DFT results

ωB97M-V//ωB97X-D3(BJ) gives the removal of OH from gaseous PO(OH) to leave PO (remark: not checked against measurements) a bond dissociation energy D_0 of 4.80 eV.
CCSD(T)//ωB97X-D3(BJ) gives the removal of one hydrogen atom from an isolated AlH(AsH3) molecule to leave Al(AsH3) (remark: not checked against measurements; the neutral has a lower form) a bond dissociation energy D_0 of 3.03 eV.
PBE0-D3(BJ)//ωB97X-D3(BJ) gives the gas-phase dissociation Mo(NtBu)Cl2 → Mo(NtBu)Cl + Cl (remark: not checked against measurements) a bond dissociation energy D_0 of 4.19 eV.
B2GP-PLYP-D3(BJ)//ωB97X-D3(BJ) gives the gas-phase dissociation ZnMe(NMe2) → ZnMe + NMe2 (remark: not checked against measurements) a bond dissociation energy D_0 of 2.98 eV.
ωB97M-V//ωB97X-D3(BJ) gives the gas-phase dissociation TaBr4 → TaBr3 + Br (remark: not checked against measurements; a ground state's spin is unsure) a bond dissociation energy D_0 of 3.72 eV.
CCSD(T)//ωB97X-D3(BJ) gives the gas-phase dissociation GaH3(OH2) → GaH2(OH2) + H (remark: not checked against measurements) a bond dissociation energy D_0 of 3.53 eV.
r2SCAN-D4//ωB97X-D3(BJ) gives the removal of one oxygen atom from an isolated MoOI2 molecule to leave MoI2 (remark: not checked against measurements) a bond dissociation energy D_0 of 6.70 eV.
r2SCAN-D4//ωB97X-D3(BJ) gives the removal of one fluorine atom from an isolated RuF3(OH) molecule to leave RuF2(OH) (remark: not checked against measurements; a ground state's spin is unsure) a bond dissociation energy D_0 of 3.94 eV.
PBE0-D3(BJ)//ωB97X-D3(BJ) gives the gas-phase dissociation Zr(MeCp) → Zr + MeCp (remark: not checked against measurements; a ground state's spin is unsure; an atom's spin-orbit lowering may be too small) a bond dissociation energy D_0 of 4.35 eV.
CCSD(T)//ωB97X-D3(BJ) gives the gas-phase dissociation IrO2Br2 → IrOBr2 + O (remark: not checked against measurements; some of this molecule's thresholds have a large triples correction) a bond dissociation energy D_0 of 3.29 eV.
CCSD(T)//ωB97X-D3(BJ) gives the removal of one oxygen atom from an isolated TaOCl3 molecule to leave TaCl3 (remark: not checked against measurements; a ground state's spin is unsure) a bond dissociation energy D_0 of 8.17 eV.
ωB97M-V//ωB97X-D3(BJ) predicts that the gas-phase dissociation SiH3CH2SiH2Me → SiH3CH2SiHCH3 + H (parent molecule: 1,3-disilabutane) (remark: not checked against measurements) has a bond dissociation energy D_0 of 3.97 eV.